Computed values

r²SCAN predicts that Al₄Be₂Fe (Cmcm, No. 63) has a net magnetic moment μ of 0.00 Bohr magnetons per atom.
DD-r²SCANH with spin-orbit coupling gives ZnCoRhO4 (P4122) a DD-r2SCANH minimum direct gap minus fundamental gap of 0.00 eV.
DFT-LDA gives MgSi₂B₂ (P-3m1, No. 164) a volume per atom of 11.7 Å³ per atom.
HSE gives Al₃MgNOF₁₂ (P1, No. 1) a calculated Eg (direct) of 4.02 eV.
r²SCAN predicts that the Sc₃O₄(010) surface (Cmmm, No. 65) has a surface energy γ of 1.03 J/m2.
r²SCAN predicts that PtZn₂O₄ (P2/c, No. 13) has a mass per unit volume of 8.30 g/cc, a decomposition energy (negative if stable) of 7 meV/atom and a cohesive energy of 4.08 eV atom⁻¹.
r²SCANh predicts that KHI₂ (Pnnm, No. 58) has a volume per atom of 41.1 Å³ per atom.
r²SCAN+U predicts that VF2 (Pmn21) (temperature: 300) has a 4-phonon to total scattering rate ratio τ_4ph⁻¹/τ_tot⁻¹ for heat-carrying modes (phonon BTE, r2SCAN+U, 300 K) of 13.0 % and a thermal-conductivity-weighted median phonon mean free path Λ50 at 300 K (Boltzmann transport, r2SCAN with Hubbard U) of 18.1 nm.
rev-vdW-DF2 predicts that Ge₂Te₃ (P-31m, No. 162) has a volume per atom of 29.5 Å³ per atom.
r²SCAN predicts that ScSb(BO3)2 (R-3) has a bulk modulus B of 154 GPa.
a learned potential, at 300 K with vibrations, on a structure that the potential relaxed and DFT didn't gives Ir₂Si₃Te₃ (R-3, No. 148) a volume at 300 K from a machine-learned potential including vibrational effects of 21.26 Å³ per atom.
r²SCAN predicts that the Zn₁₄Cu₃Y₂(01-12) surface (R-3m, No. 166) has a surface energy γ of 1.37 J/m2.
r²SCAN gives a (321)-oriented surface of Th₃P₄ (thorium(IV) phosphide) (I-43d, No. 220) a surface energy γ of 1.27 J/m2.
r²SCAN gives the HfGeS₃(101) surface (Pnma, No. 62) a surface energy γ of 0.08 J/m2.
r²SCAN+rVV10 gives Y₂Bi₁₂O₂₆Te₆S (Fmm2, No. 42) a formation energy of -1.50 eV atom⁻¹.
r²SCAN gives HfHgF₆ (R-3, No. 148) a bulk modulus B of 11 GPa.
Meep, on r²SCAN with the gap of HSE06 predicts that Ti₄Hg₃SrO₁₂ (R-3, No. 148) has an efficiency of one zone of a flat lens at a wavelength of 532 nm of 64 %.
r²SCAN+D4 predicts that GeSiSb (R-3m) has a volume per atom of 26.5 Å³ per atom.
r²SCAN gives Pd₃NiO₈ (P4₃32, No. 212) a net magnetic moment μ of 0.00 Bohr magnetons per atom.
HSE06 with spin-orbit coupling predicts that Sb₃AsSe₅S (P3m1, No. 156) has a HSE06 direct–fundamental gap difference including SOC of 0.00 eV and a SOC-induced band gap narrowing (HSE06) of 0.10 eV.
r²SCAN gives Al₁₄Zn₃Ta₂Ge (R-3m, No. 166) a calculated E_gap of 0.00 eV.
r²SCAN gives the FeMoTa₂(331) surface (Fm-3m, No. 225) a WF of 4.34 eV.
r²SCAN predicts that TiNiNa₂O₄ (P2/m, No. 10) has a mass per unit volume of 4.33 g/cc, a decomposition energy (negative if stable) of 17 meV/atom and a cohesive energy of 5.13 eV atom⁻¹. As measured, TiNiNa2O4 (NaFeO2 type, R-3m) has a density of 4.29 g/cm³ (X-ray density).
r²SCAN+U predicts that TiOTe (P2₁3, No. 198) has a bulk modulus B of 119 GPa.
r²SCAN with independent particles and G0W0's gap, at 589 nm predicts that WAlO₄ (C2/m, No. 12) has a refractive-index anisotropy Δn at 589 nm (when below the direct energy gap) of 0.477 and a refractive index n at 589 nm (below the direct band gap) of 2.35.
r²SCAN+U predicts that MgWO4 (C2/m) has a modulus of rigidity of 25 GPa and a Young's modulus E of 70 GPa.
AMSET (on r²SCAN's bands) predicts that MgZnGe2As4 (C2) has an electron mobility (μe) in the PD of 5153.6 cm²/Vs and a photodiode hole mobility μh of 516.2 cm²/Vs.
r²SCAN gives Ti₃Mg₁₂CO₁₃N (P3m1, No. 156) a modulus of rigidity of 135 GPa and a Young's modulus E of 324 GPa.
HSE predicts that BeTe (beryllium telluride) (P6₃mc, No. 186) has a HSE06 conduction-band effective mass in the light-mass direction of 0.32 m_0, a HSE06 electron effective mass along the heaviest direction of 1.75 m_0, a HSE06 minimum direct CB1–CB2 splitting near the CBM of 0.00 eV, an assured DOS mass md* for electrons from HSE06 of 2.42 m_0 and a smallest vertical energy difference, up to 5 eV, between the electron band and the next band near the conduction band edge in HSE06 of 0.00 eV.
HSE predicts that marcasite-type ruthenium diphosphide has a calculated Eg (direct) of 1.78 eV.
r²SCAN gives Ti₃GeN (Cmcm, No. 63) a net magnetic moment μ of 0.00 Bohr magnetons per atom.
r²SCAN gives kesterite Ag2ZnGeS4 (I-4) a net magnetic moment μ of 0.00 Bohr magnetons per atom.